a Si dangling bond (backed by two C and one N) with P in place of the Si near the interface of nitrided SiO2 on 4H-SiC(11-20), 0.7 Å into the 4H-SiC from interface 1 / TASK (remark: one site in one model; shallow levels aren't counted) / equilibrium defect charge at E_F − E_V = 0, referenced to the 4H-SiC valence band 1 e / stable charge state for E_F at the 4H-SiC conduction band minimum 0.00 e